Relaxed structures from a DFT study of Be at the coincidence interface of Cu(111) with N-terminated TiN(111)

They can include metastable forms and reference structures, such as a clean host or a free molecule. Learned potentials proposed many of the starting structures, and made any amorphous part.

A periodic cell (BeCu83N36Ti27), relaxed in r2SCAN with the first 30 atoms held:
147
Lattice="7.5849 4.3791 0 -7.5849 4.3791 0 0 0 22.9093" pbc="T T T"
Ti -0.851 1.461 18.439
Ti -3.37 2.925 18.439
Ti 1.687 2.925 18.439
Ti -5.907 4.39 18.439
Ti -0.851 4.391 18.439
Ti 4.206 4.391 18.439
Ti -3.379 5.839 18.439
Ti 1.677 5.84 18.439
Ti -0.841 7.304 18.439
N -5.062 2.926 19.383
N -0.005 2.925 19.383
N 5.052 2.926 19.383
N -0.005 0.006 19.515
N -2.533 1.466 19.525
N 2.523 1.466 19.525
N -2.533 4.385 19.515
N 2.523 4.385 19.515
N -0.005 5.845 19.525
Cu -1.255 0.756 21.129
Cu -2.557 2.927 21.129
Cu 2.499 2.927 21.129
Cu -6.315 5.093 21.129
Cu -3.784 5.135 21.129
Cu -1.259 5.093 21.129
Cu 1.273 5.135 21.129
Cu 3.798 5.093 21.129
Cu -0.029 7.306 21.129
Cu -5.062 2.926 21.278
Cu -0.005 2.925 21.278
Cu 5.052 2.926 21.278
Cu -1.322 2.192 0.31
Cu 1.225 2.183 0.317
Cu 3.734 2.194 0.31
Cu -5.096 4.394 0.313
Cu -2.573 4.383 0.268
Cu -0.039 4.394 0.313
Cu 2.483 4.382 0.269
Cu 5.017 4.394 0.314
Cu 7.539 4.382 0.268
Cu -1.303 6.561 0.317
Cu 1.207 6.573 0.31
Cu 3.752 6.561 0.317
Cu -0.086 1.457 2.363
Cu 2.443 1.462 2.377
Cu -3.874 3.653 2.364
Cu -1.352 3.654 2.36
Cu 1.183 3.653 2.366
Cu 3.705 3.654 2.365
Cu 6.239 3.651 2.364
Cu -2.615 5.837 2.364
Cu -0.083 5.84 2.377
Cu 2.442 5.835 2.365
Cu 4.971 5.84 2.377
Cu 1.176 8.034 2.362
Cu 1.141 0.731 4.429
Cu -2.651 2.92 4.421
Cu -0.123 2.92 4.425
Cu 2.405 2.921 4.427
Cu 4.935 2.919 4.429
Cu -3.916 5.111 4.427
Cu -1.386 5.109 4.423
Cu 1.144 5.109 4.431
Cu 3.671 5.111 4.433
Cu 6.2 5.108 4.422
Cu -0.122 7.298 4.422
Cu 2.406 7.299 4.423
Cu -1.433 2.185 6.48
Cu 1.106 2.192 6.491
Cu 3.627 2.188 6.487
Cu -5.214 4.38 6.487
Cu -2.687 4.381 6.47
Cu -0.156 4.382 6.487
Cu 2.374 4.377 6.484
Cu 4.907 4.385 6.49
Cu 7.427 4.372 6.473
Cu -1.418 6.564 6.491
Cu 1.102 6.568 6.487
Cu 3.636 6.575 6.494
Cu -0.206 1.44 8.515
Cu 3.606 3.639 8.534
Cu -1.472 3.651 8.516
Cu -2.741 5.835 8.535
Cu 2.329 5.824 8.534
Cu 1.072 8.027 8.541
Cu 2.316 1.473 8.573
Cu 1.104 3.649 8.556
Cu 6.146 3.645 8.555
Cu -3.97 3.668 8.558
Cu -0.202 5.833 8.583
Cu 4.841 5.838 8.594
Cu -0.236 2.913 10.434
Cu 4.86 2.914 10.5
Cu 2.342 7.29 10.494
Cu 1.009 0.729 10.588
Cu 3.499 5.027 10.596
Cu -1.533 5.101 10.597
Cu 1.009 5.099 10.606
Cu 6.061 5.097 10.615
Cu -4.085 5.174 10.609
Cu -2.741 2.905 10.671
Cu -0.178 7.285 10.673
Be 1.757 2.92 11.623
N 2.51 1.526 12.225
N 2.508 4.319 12.218
N 0.01 0.011 12.271
N -2.509 1.46 12.264
N 0.137 2.922 12.314
N -2.513 4.388 12.254
N 0.014 5.836 12.28
N -5.042 2.924 12.377
N 5.059 2.924 12.386
Ti -1.645 2.926 13.292
Ti -4.202 4.4 13.326
Ti 5.92 4.388 13.331
Ti -1.664 5.842 13.324
Ti 3.384 5.831 13.321
Ti 0.848 7.305 13.317
Ti 0.846 1.419 13.431
Ti 3.432 2.925 13.436
Ti 0.846 4.428 13.433
N -3.348 2.925 14.626
N -0.837 1.471 14.652
N 1.698 2.924 14.687
N -5.879 4.377 14.66
N -0.837 4.379 14.65
N 4.223 4.396 14.66
N -3.361 5.833 14.659
N 1.707 5.85 14.661
N -0.83 7.303 14.662
Ti -2.513 1.457 15.864
Ti 2.533 1.469 15.906
Ti -5.058 2.925 15.87
Ti 0.013 2.924 15.897
Ti 5.065 2.924 15.893
Ti -7.576 4.382 15.891
Ti -2.512 4.392 15.863
Ti 2.534 4.38 15.905
Ti 0.008 5.846 15.89
N 0.845 1.462 17.121
N -1.688 2.925 17.109
N 3.375 2.925 17.123
N -4.205 4.383 17.111
N 0.845 4.388 17.121
N 5.902 4.39 17.12
N -1.682 5.84 17.12
N 3.38 5.847 17.111
N 0.848 7.304 17.12

A periodic cell (BeCu83N36Ti27), relaxed in r2SCAN with the first 30 atoms held:
147
Lattice="7.5849 4.3791 0 -7.5849 4.3791 0 0 0 22.9093" pbc="T T T"
Ti -0.851 1.461 18.439
Ti -3.37 2.925 18.439
Ti 1.687 2.925 18.439
Ti -5.907 4.39 18.439
Ti -0.851 4.391 18.439
Ti 4.206 4.391 18.439
Ti -3.379 5.839 18.439
Ti 1.677 5.84 18.439
Ti -0.841 7.304 18.439
N -5.062 2.926 19.383
N -0.005 2.925 19.383
N 5.052 2.926 19.383
N -0.005 0.006 19.515
N -2.533 1.466 19.525
N 2.523 1.466 19.525
N -2.533 4.385 19.515
N 2.523 4.385 19.515
N -0.005 5.845 19.525
Cu -1.255 0.756 21.129
Cu -2.557 2.927 21.129
Cu 2.499 2.927 21.129
Cu -6.315 5.093 21.129
Cu -3.784 5.135 21.129
Cu -1.259 5.093 21.129
Cu 1.273 5.135 21.129
Cu 3.798 5.093 21.129
Cu -0.029 7.306 21.129
Cu -5.062 2.926 21.278
Cu -0.005 2.925 21.278
Cu 5.052 2.926 21.278
Cu -0.005 0.006 0.277
Cu -1.282 2.194 0.324
Cu 1.264 2.185 0.324
Cu 3.776 2.194 0.322
Cu -5.055 4.395 0.322
Cu -2.532 4.383 0.277
Cu 0.001 4.395 0.323
Cu 2.522 4.383 0.277
Cu 5.057 4.395 0.322
Cu -1.264 6.564 0.322
Cu 1.246 6.575 0.322
Cu 3.792 6.563 0.321
Cu -2.534 1.465 2.395
Cu -0.005 1.463 2.386
Cu 2.525 1.465 2.395
Cu -6.328 3.66 2.379
Cu -3.791 3.655 2.379
Cu -1.27 3.657 2.385
Cu 1.262 3.656 2.385
Cu 3.783 3.656 2.38
Cu 6.32 3.659 2.379
Cu -2.532 5.839 2.38
Cu -0.005 5.847 2.395
Cu 2.52 5.839 2.38
Cu -5.059 2.927 4.444
Cu 5.054 2.926 4.444
Cu -3.788 5.112 4.449
Cu 3.783 5.112 4.449
Cu -0.003 7.313 4.449
Cu -1.268 0.741 4.456
Cu 1.263 0.741 4.457
Cu -2.528 2.923 4.457
Cu -0.003 2.927 4.467
Cu 2.522 2.923 4.456
Cu -1.262 5.115 4.456
Cu 1.257 5.115 4.457
Cu -0.001 0.024 6.517
Cu -3.795 2.19 6.511
Cu 3.79 2.192 6.511
Cu -5.051 4.391 6.511
Cu -2.515 4.379 6.517
Cu 2.513 4.378 6.517
Cu 5.052 4.391 6.511
Cu -1.261 6.578 6.511
Cu 1.256 6.581 6.512
Cu -1.265 2.199 6.552
Cu 1.26 2.197 6.551
Cu 0.001 4.386 6.551
Cu -6.326 3.681 8.563
Cu -3.77 3.651 8.563
Cu 3.78 3.664 8.562
Cu 6.333 3.665 8.562
Cu -5.047 5.84 8.612
Cu -2.528 5.833 8.562
Cu 2.51 5.832 8.564
Cu 5.045 5.842 8.612
Cu 0 5.86 8.612
Cu -0.011 1.49 8.655
Cu 1.251 3.638 8.654
Cu -1.24 3.656 8.655
Cu -5.058 2.927 10.501
Cu 5.056 2.927 10.501
Cu 1.247 0.792 10.667
Cu -2.474 2.914 10.666
Be -0.001 2.928 10.659
Cu 2.539 2.918 10.664
Cu -3.796 5.088 10.654
Cu -1.262 5.131 10.665
Cu 1.224 5.076 10.666
Cu 3.768 5.133 10.655
Cu 6.305 5.111 10.664
Cu 0.025 7.318 10.654
N 0 0.007 12.246
N -2.529 4.382 12.247
N 2.524 4.385 12.246
N -2.53 1.466 12.255
N 2.525 1.465 12.255
N -0.002 2.925 12.281
N -0.001 5.843 12.255
N -5.058 2.925 12.391
N 5.055 2.925 12.393
Ti 0.845 1.458 13.339
Ti -1.697 2.926 13.339
Ti 3.363 2.926 13.337
Ti -4.213 4.391 13.335
Ti 0.846 4.394 13.339
Ti 5.901 4.392 13.336
Ti -1.685 5.84 13.336
Ti 3.371 5.841 13.336
Ti 0.836 7.305 13.336
N -0.844 1.469 14.644
N 1.679 2.926 14.645
N -0.844 4.381 14.644
N -3.371 2.926 14.653
N -5.904 4.388 14.653
N 4.209 4.387 14.658
N -3.376 5.842 14.659
N 1.681 5.842 14.653
N -0.842 7.305 14.659
Ti -0.006 0.011 15.883
Ti -2.526 1.465 15.883
Ti 2.522 1.469 15.883
Ti -5.06 2.925 15.876
Ti -0.003 2.926 15.879
Ti 5.054 2.925 15.884
Ti -2.527 4.385 15.883
Ti 2.522 4.381 15.883
Ti -0.005 5.84 15.883
N 0.84 1.464 17.113
N -1.692 2.925 17.113
N 3.365 2.925 17.115
N -4.217 4.387 17.112
N 0.84 4.387 17.113
N 5.896 4.387 17.116
N -1.688 5.844 17.116
N 3.368 5.844 17.112
N 0.837 7.304 17.112

A periodic cell (BeCu84N36Ti27), relaxed in r2SCAN with the first 30 atoms held:
148
Lattice="7.5849 4.3791 0 -7.5849 4.3791 0 0 0 22.9093" pbc="T T T"
Ti -0.851 1.461 18.439
Ti -3.37 2.925 18.439
Ti 1.687 2.925 18.439
Ti -5.907 4.39 18.439
Ti -0.851 4.391 18.439
Ti 4.206 4.391 18.439
Ti -3.379 5.839 18.439
Ti 1.677 5.84 18.439
Ti -0.841 7.304 18.439
N -5.062 2.926 19.383
N -0.005 2.925 19.383
N 5.052 2.926 19.383
N -0.005 0.006 19.515
N -2.533 1.466 19.525
N 2.523 1.466 19.525
N -2.533 4.385 19.515
N 2.523 4.385 19.515
N -0.005 5.845 19.525
Cu -1.255 0.756 21.129
Cu -2.557 2.927 21.129
Cu 2.499 2.927 21.129
Cu -6.315 5.093 21.129
Cu -3.784 5.135 21.129
Cu -1.259 5.093 21.129
Cu 1.273 5.135 21.129
Cu 3.798 5.093 21.129
Cu -0.029 7.306 21.129
Cu -5.062 2.926 21.278
Cu -0.005 2.925 21.278
Cu 5.052 2.926 21.278
Cu -1.3 2.163 0.299
Cu 1.248 2.15 0.299
Cu -5.072 4.366 0.303
Cu -2.551 4.354 0.257
Cu -0.016 4.365 0.301
Cu 2.506 4.353 0.253
Cu 5.041 4.366 0.305
Cu -3.828 6.543 0.298
Cu -1.282 6.532 0.3
Cu 1.228 6.541 0.292
Cu 3.778 6.532 0.3
Cu -0.023 8.731 0.255
Cu -0.042 1.394 2.335
Cu -3.824 3.596 2.34
Cu -1.305 3.597 2.335
Cu 1.229 3.589 2.331
Cu 3.747 3.597 2.335
Cu -2.572 5.781 2.338
Cu -0.04 5.785 2.342
Cu 2.489 5.777 2.328
Cu -1.303 7.975 2.341
Cu 1.222 7.969 2.328
Cu -5.096 5.779 2.352
Cu 5.018 5.786 2.356
Cu -2.573 2.842 4.394
Cu -0.056 2.824 4.378
Cu 2.469 2.826 4.383
Cu -6.377 5.001 4.376
Cu -3.846 5.024 4.4
Cu -1.32 5.03 4.378
Cu 1.211 5.02 4.365
Cu 3.737 5.027 4.386
Cu 6.261 5.025 4.403
Cu -2.599 7.223 4.389
Cu -0.061 7.213 4.376
Cu 2.48 7.21 4.375
Cu 1.19 2.017 6.402
Cu -5.118 4.251 6.443
Cu -2.577 4.283 6.44
Cu -0.067 4.258 6.401
Cu 2.457 4.258 6.404
Cu -1.365 6.477 6.411
Cu 1.188 6.455 6.397
Cu 3.747 6.466 6.425
Cu -0.087 8.633 6.435
Cu -1.334 2.077 6.468
Cu 4.971 4.279 6.466
Cu -3.885 6.451 6.462
Cu 1.192 3.385 8.363
Cu -0.154 5.724 8.386
Cu 2.466 5.721 8.391
Cu -0.111 1.283 8.521
Cu -3.804 3.531 8.476
Cu -1.323 3.52 8.517
Cu 3.677 3.509 8.512
Cu -2.633 5.717 8.514
Cu -1.361 7.9 8.52
Cu 1.154 7.888 8.463
Cu -5.147 5.639 8.557
Cu 4.968 5.697 8.572
Cu 1.095 4.831 10.148
Cu 2.488 7.224 10.351
Cu -0.086 2.75 10.485
Cu -0.06 7.033 10.526
Cu -2.624 7.173 10.49
Cu -2.594 2.72 10.624
Cu 2.426 2.705 10.587
Cu -6.484 4.921 10.609
Cu -1.403 4.943 10.581
Cu 3.585 4.95 10.556
Cu 6.195 4.92 10.647
Cu -3.886 4.958 10.618
Be 1.703 5.885 11.848
N -2.53 4.407 12.245
N -0.001 0.025 12.282
N -2.515 1.478 12.288
N 2.55 1.479 12.255
N 2.498 4.482 12.3
N 0.093 5.872 12.3
N 2.492 7.246 12.345
N 0.02 2.965 12.382
N 5.07 2.952 12.382
Ti 0.852 1.484 13.302
Ti -1.681 2.946 13.308
Ti 3.372 2.962 13.31
Ti -4.216 4.39 13.325
Ti -1.661 5.866 13.307
Ti 5.915 4.42 13.356
Ti 0.82 4.354 13.485
Ti 3.45 5.859 13.478
Ti 0.808 7.385 13.475
N -3.368 5.856 14.635
N -0.834 1.485 14.669
N 1.704 2.931 14.668
N -3.358 2.956 14.664
N -5.886 4.415 14.663
N -0.853 4.406 14.667
N 4.222 4.386 14.677
N 1.693 5.864 14.714
N -0.851 7.315 14.677
Ti 0.006 0.024 15.901
Ti -2.522 1.483 15.902
Ti 2.518 1.478 15.871
Ti -5.053 2.938 15.914
Ti 0 2.932 15.9
Ti 5.063 2.944 15.873
Ti -2.518 4.386 15.871
Ti 2.533 4.401 15.918
Ti 0.005 5.859 15.917
N 0.847 1.473 17.127
N -1.689 2.937 17.127
N 3.371 2.929 17.118
N -4.21 4.399 17.117
N 0.842 4.392 17.126
N 5.899 4.392 17.124
N -1.69 5.851 17.118
N 3.376 5.853 17.128
N 0.84 7.316 17.127

A periodic cell (BeCu83N36Ti27), relaxed in r2SCAN with the first 30 atoms held:
147
Lattice="7.5849 4.3791 0 -7.5849 4.3791 0 0 0 22.9093" pbc="T T T"
Ti -0.851 1.461 18.439
Ti -3.37 2.925 18.439
Ti 1.687 2.925 18.439
Ti -5.907 4.39 18.439
Ti -0.851 4.391 18.439
Ti 4.206 4.391 18.439
Ti -3.379 5.839 18.439
Ti 1.677 5.84 18.439
Ti -0.841 7.304 18.439
N -5.062 2.926 19.383
N -0.005 2.925 19.383
N 5.052 2.926 19.383
N -0.005 0.006 19.515
N -2.533 1.466 19.525
N 2.523 1.466 19.525
N -2.533 4.385 19.515
N 2.523 4.385 19.515
N -0.005 5.845 19.525
Cu -1.255 0.756 21.129
Cu -2.557 2.927 21.129
Cu 2.499 2.927 21.129
Cu -6.315 5.093 21.129
Cu -3.784 5.135 21.129
Cu -1.259 5.093 21.129
Cu 1.273 5.135 21.129
Cu 3.798 5.093 21.129
Cu -0.029 7.306 21.129
Cu -5.062 2.926 21.278
Cu -0.005 2.925 21.278
Cu 5.052 2.926 21.278
Cu -0.006 0.004 0.273
Cu -1.283 2.193 0.319
Cu 1.264 2.184 0.32
Cu 3.774 2.194 0.319
Cu -5.057 4.395 0.319
Cu -2.534 4.383 0.273
Cu 0 4.394 0.319
Cu 2.522 4.383 0.275
Cu 5.056 4.394 0.319
Cu -1.264 6.562 0.318
Cu 1.246 6.573 0.319
Cu 3.792 6.562 0.318
Cu -0.007 1.46 2.375
Cu 2.523 1.465 2.389
Cu -6.329 3.657 2.373
Cu -3.794 3.654 2.371
Cu -1.272 3.655 2.375
Cu 1.263 3.654 2.375
Cu 3.784 3.655 2.376
Cu 6.319 3.654 2.371
Cu -2.534 5.837 2.373
Cu -0.005 5.842 2.388
Cu 2.521 5.838 2.376
Cu 5.048 5.841 2.388
Cu 1.259 0.739 4.445
Cu -5.062 2.926 4.439
Cu -2.536 2.921 4.439
Cu -0.004 2.923 4.447
Cu 2.521 2.923 4.447
Cu 5.053 2.921 4.439
Cu -3.796 5.112 4.439
Cu -1.265 5.109 4.444
Cu 1.259 5.11 4.447
Cu 3.78 5.109 4.448
Cu 6.313 5.111 4.439
Cu -0.005 7.304 4.439
Cu -0.005 0.008 6.492
Cu -1.278 2.188 6.502
Cu 1.261 2.21 6.536
Cu 3.787 2.188 6.503
Cu -5.061 4.393 6.506
Cu -2.528 4.378 6.493
Cu 0.012 4.376 6.534
Cu 2.503 4.369 6.526
Cu 5.047 4.382 6.507
Cu -1.262 6.565 6.506
Cu 1.255 6.575 6.503
Cu 3.783 6.565 6.508
Cu -0.002 1.471 8.553
Cu 2.504 1.494 8.6
Be 1.267 3.648 8.568
Cu -6.329 3.665 8.555
Cu -3.784 3.654 8.553
Cu -1.251 3.661 8.553
Cu 3.751 3.661 8.557
Cu -2.538 5.83 8.555
Cu 0.011 5.812 8.599
Cu 2.5 5.803 8.558
Cu 5.048 5.838 8.6
Cu -1.252 8.028 8.553
Cu 0.032 2.939 10.469
Cu 5.05 2.928 10.495
Cu 2.529 7.297 10.495
Cu -2.495 2.925 10.642
Cu 2.537 2.934 10.618
Cu -3.813 5.099 10.644
Cu 1.256 5.074 10.61
Cu 6.314 5.098 10.643
Cu 0.023 7.291 10.645
Cu 1.253 0.751 10.655
Cu -1.277 5.136 10.655
Cu 3.788 5.138 10.66
N -0.001 0.007 12.247
N -2.529 4.385 12.247
N 2.527 4.385 12.247
N -2.528 1.466 12.257
N 2.529 1.465 12.257
N 0 5.847 12.256
N -5.057 2.925 12.391
N -0.001 2.926 12.38
N 5.056 2.925 12.391
Ti 0.844 1.463 13.332
Ti -1.691 2.926 13.331
Ti 3.363 2.926 13.33
Ti -4.211 4.392 13.334
Ti 0.845 4.393 13.326
Ti 5.901 4.392 13.334
Ti -1.684 5.841 13.336
Ti 3.372 5.841 13.336
Ti 0.836 7.306 13.333
N -0.845 1.465 14.656
N -3.371 2.926 14.657
N 1.685 2.926 14.655
N -5.903 4.387 14.656
N -0.846 4.386 14.655
N 4.21 4.387 14.657
N -3.375 5.844 14.657
N 1.682 5.844 14.656
N -0.843 7.306 14.657
Ti -0.003 0.007 15.886
Ti -2.531 1.466 15.886
Ti 2.525 1.466 15.886
Ti -5.059 2.926 15.886
Ti -0.003 2.926 15.885
Ti 5.053 2.926 15.886
Ti -2.531 4.385 15.886
Ti 2.525 4.386 15.885
Ti -0.003 5.845 15.886
N 0.84 1.465 17.115
N -1.691 2.926 17.115
N 3.366 2.926 17.115
N -4.216 4.387 17.116
N 0.84 4.387 17.115
N 5.897 4.387 17.115
N -1.688 5.844 17.115
N 3.369 5.844 17.115
N 0.837 7.305 17.115

A periodic cell (BeCu83N36Ti27), relaxed in r2SCAN with the first 30 atoms held:
147
Lattice="7.5849 4.3791 0 -7.5849 4.3791 0 0 0 22.9093" pbc="T T T"
Ti -0.851 1.461 18.439
Ti -3.37 2.925 18.439
Ti 1.687 2.925 18.439
Ti -5.907 4.39 18.439
Ti -0.851 4.391 18.439
Ti 4.206 4.391 18.439
Ti -3.379 5.839 18.439
Ti 1.677 5.84 18.439
Ti -0.841 7.304 18.439
N -5.062 2.926 19.383
N -0.005 2.925 19.383
N 5.052 2.926 19.383
N -0.005 0.006 19.515
N -2.533 1.466 19.525
N 2.523 1.466 19.525
N -2.533 4.385 19.515
N 2.523 4.385 19.515
N -0.005 5.845 19.525
Cu -1.255 0.756 21.129
Cu -2.557 2.927 21.129
Cu 2.499 2.927 21.129
Cu -6.315 5.093 21.129
Cu -3.784 5.135 21.129
Cu -1.259 5.093 21.129
Cu 1.273 5.135 21.129
Cu 3.798 5.093 21.129
Cu -0.029 7.306 21.129
Cu -5.062 2.926 21.278
Cu -0.005 2.925 21.278
Cu 5.052 2.926 21.278
Cu -0.005 0.005 0.274
Cu -1.281 2.195 0.318
Cu 1.265 2.185 0.319
Cu 3.775 2.195 0.319
Cu -5.055 4.396 0.319
Cu -2.533 4.384 0.274
Cu 0.001 4.395 0.318
Cu 2.523 4.385 0.274
Cu 5.058 4.395 0.318
Cu -1.264 6.564 0.318
Cu 1.246 6.575 0.318
Cu 3.792 6.564 0.318
Cu -2.532 1.466 2.384
Cu -0.005 1.462 2.374
Cu 2.524 1.466 2.386
Cu -6.327 3.659 2.374
Cu -3.792 3.657 2.374
Cu -1.269 3.658 2.373
Cu 1.265 3.657 2.374
Cu 3.785 3.658 2.374
Cu 6.32 3.656 2.373
Cu -2.534 5.841 2.375
Cu -0.004 5.846 2.384
Cu 2.523 5.843 2.374
Cu -1.269 0.736 4.438
Cu 1.263 0.738 4.443
Cu -5.06 2.932 4.445
Cu -2.529 2.926 4.438
Cu 0.002 2.925 4.445
Cu 2.526 2.925 4.444
Cu 5.05 2.925 4.445
Cu -3.796 5.117 4.444
Cu -1.265 5.115 4.439
Cu 1.262 5.119 4.439
Cu 3.79 5.119 4.438
Cu -0.005 7.304 4.439
Cu -0.005 0.006 6.487
Cu -3.792 2.199 6.507
Cu -1.266 2.194 6.507
Cu 1.28 2.185 6.528
Cu 3.77 2.188 6.529
Cu -5.056 4.41 6.527
Cu -2.527 4.385 6.487
Cu 0.005 4.388 6.508
Cu 2.526 4.39 6.487
Cu 5.052 4.389 6.507
Cu -1.269 6.571 6.509
Cu 1.258 6.581 6.509
Cu -2.53 1.469 8.602
Cu 0.019 1.459 8.552
Be 2.527 1.467 8.62
Cu 1.294 3.626 8.556
Cu 3.774 3.644 8.552
Cu -6.31 3.699 8.555
Cu -3.796 3.681 8.552
Cu -1.273 3.671 8.554
Cu 6.336 3.658 8.554
Cu -2.571 5.837 8.555
Cu -0.001 5.847 8.603
Cu 2.52 5.833 8.554
Cu -5.059 2.922 10.499
Cu -0.006 2.928 10.499
Cu 5.058 2.929 10.499
Cu 1.271 0.773 10.605
Cu -2.514 2.93 10.649
Cu 2.552 2.9 10.604
Cu -3.831 5.107 10.604
Cu -1.284 5.14 10.649
Cu 1.249 5.089 10.649
Cu 3.779 5.129 10.649
Cu 6.312 5.1 10.649
Cu 0.026 7.309 10.649
N -0.001 0.005 12.247
N 2.527 1.465 12.249
N -2.53 4.385 12.247
N 2.525 4.384 12.248
N -2.53 1.465 12.257
N -0.001 5.844 12.258
N -5.059 2.924 12.392
N -0.002 2.926 12.392
N 5.056 2.924 12.392
Ti 0.844 1.459 13.327
Ti -1.693 2.925 13.335
Ti 3.362 2.927 13.328
Ti -4.211 4.392 13.327
Ti 0.845 4.391 13.336
Ti 5.901 4.391 13.336
Ti -1.685 5.84 13.335
Ti 3.372 5.84 13.335
Ti 0.835 7.305 13.335
N -0.846 1.464 14.656
N -3.372 2.926 14.657
N 1.685 2.925 14.656
N -5.903 4.387 14.655
N -0.847 4.386 14.658
N 4.209 4.386 14.656
N -3.375 5.843 14.656
N 1.682 5.843 14.658
N -0.844 7.305 14.658
Ti -0.004 0.007 15.886
Ti -2.532 1.465 15.887
Ti 2.525 1.465 15.884
Ti -5.06 2.925 15.886
Ti -0.003 2.925 15.886
Ti 5.053 2.925 15.886
Ti -2.532 4.385 15.886
Ti 2.525 4.385 15.886
Ti -0.003 5.845 15.888
N 0.84 1.464 17.115
N -1.691 2.925 17.115
N 3.365 2.925 17.115
N -4.217 4.387 17.115
N 0.84 4.387 17.115
N 5.896 4.387 17.115
N -1.689 5.844 17.115
N 3.368 5.844 17.115
N 0.837 7.304 17.115

A periodic cell (BeCu84N36Ti27), relaxed in r2SCAN with the first 30 atoms held:
148
Lattice="7.5849 4.3791 0 -7.5849 4.3791 0 0 0 22.9093" pbc="T T T"
Ti -0.851 1.461 18.439
Ti -3.37 2.925 18.439
Ti 1.687 2.925 18.439
Ti -5.907 4.39 18.439
Ti -0.851 4.391 18.439
Ti 4.206 4.391 18.439
Ti -3.379 5.839 18.439
Ti 1.677 5.84 18.439
Ti -0.841 7.304 18.439
N -5.062 2.926 19.383
N -0.005 2.925 19.383
N 5.052 2.926 19.383
N -0.005 0.006 19.515
N -2.533 1.466 19.525
N 2.523 1.466 19.525
N -2.533 4.385 19.515
N 2.523 4.385 19.515
N -0.005 5.845 19.525
Cu -1.255 0.756 21.129
Cu -2.557 2.927 21.129
Cu 2.499 2.927 21.129
Cu -6.315 5.093 21.129
Cu -3.784 5.135 21.129
Cu -1.259 5.093 21.129
Cu 1.273 5.135 21.129
Cu 3.798 5.093 21.129
Cu -0.029 7.306 21.129
Cu -5.062 2.926 21.278
Cu -0.005 2.925 21.278
Cu 5.052 2.926 21.278
Cu 2.479 4.384 0.248
Cu -1.327 2.194 0.293
Cu 1.221 2.183 0.298
Cu 3.727 2.197 0.286
Cu -5.099 4.394 0.298
Cu -2.579 4.385 0.251
Cu -0.045 4.398 0.295
Cu 5.015 4.398 0.297
Cu 7.536 4.384 0.253
Cu -1.305 6.563 0.3
Cu 1.202 6.573 0.294
Cu 3.751 6.562 0.302
Cu -0.093 1.461 2.328
Cu 2.437 1.465 2.333
Cu -3.881 3.65 2.335
Cu -1.365 3.659 2.325
Cu 1.172 3.659 2.322
Cu 3.698 3.661 2.319
Cu 6.237 3.659 2.334
Cu -2.629 5.844 2.316
Cu -0.095 5.847 2.345
Cu 2.435 5.835 2.327
Cu 4.968 5.845 2.349
Cu 1.171 8.032 2.33
Cu 1.137 0.732 4.364
Cu -2.663 2.92 4.394
Cu -0.144 2.931 4.362
Cu 2.394 2.93 4.35
Cu 4.924 2.934 4.362
Cu -3.929 5.109 4.363
Cu -1.423 5.128 4.359
Cu 1.123 5.115 4.373
Cu 3.664 5.114 4.377
Cu 6.201 5.121 4.387
Cu -0.13 7.306 4.39
Cu 2.395 7.282 4.377
Cu 1.086 2.205 6.378
Cu 3.616 2.193 6.378
Cu -5.222 4.337 6.388
Cu -2.725 4.375 6.421
Cu -0.237 4.421 6.371
Cu 2.353 4.388 6.389
Cu 4.91 4.404 6.415
Cu 7.446 4.398 6.427
Cu -1.448 6.594 6.428
Cu -1.436 2.201 6.455
Cu 1.073 6.556 6.455
Cu 3.622 6.553 6.457
Cu 2.308 1.372 8.341
Cu 0.931 3.745 8.315
Cu 3.63 3.666 8.38
Cu -2.762 5.824 8.436
Cu -0.189 1.493 8.495
Cu -3.991 3.627 8.519
Cu -1.522 3.659 8.507
Cu 6.188 3.712 8.456
Cu 2.295 5.814 8.5
Cu 1.072 8.01 8.511
Cu 4.843 5.846 8.56
Cu -0.276 5.883 8.551
Cu 2.116 2.904 10.063
Cu 4.987 2.923 10.328
Cu -0.258 2.933 10.473
Cu 3.469 5.009 10.533
Cu -4.133 5.191 10.503
Cu 2.338 7.279 10.486
Cu 0.972 0.72 10.551
Cu -1.586 5.084 10.57
Cu 0.955 5.097 10.552
Cu 6.048 5.127 10.588
Cu -2.776 2.901 10.678
Cu -0.169 7.288 10.661
Be 3.399 2.919 11.664
N 0.026 0.016 12.255
N -2.503 1.451 12.271
N 2.621 1.548 12.314
N 2.622 4.295 12.317
N -2.505 4.396 12.267
N 0.031 5.83 12.263
N -5.027 2.923 12.377
N 0.042 2.924 12.366
N 4.954 2.923 12.35
Ti 0.885 1.463 13.318
Ti -1.654 2.926 13.323
Ti -4.188 4.392 13.328
Ti 0.885 4.388 13.32
Ti 5.919 4.381 13.313
Ti -1.664 5.847 13.309
Ti 3.397 5.837 13.328
Ti 0.861 7.305 13.326
Ti 3.395 2.924 13.751
N -0.832 7.303 14.639
N -0.828 1.467 14.652
N -3.341 2.924 14.657
N 1.664 2.924 14.718
N -5.88 4.39 14.651
N -0.828 4.383 14.652
N 4.254 4.42 14.719
N -3.331 5.808 14.718
N 1.706 5.838 14.653
Ti -5.05 2.925 15.88
Ti 0.028 2.924 15.881
Ti -7.569 4.378 15.872
Ti -2.522 4.397 15.882
Ti 2.53 4.403 15.94
Ti -5.056 5.825 15.94
Ti 5.063 5.832 15.882
Ti 0.014 5.851 15.873
Ti -2.489 7.304 15.936
N 0.837 1.462 17.127
N -1.68 2.925 17.114
N 3.375 2.925 17.136
N -4.202 4.374 17.129
N 0.837 4.39 17.126
N 5.915 4.394 17.128
N -1.67 5.836 17.129
N 3.383 5.855 17.129
N 0.846 7.304 17.114
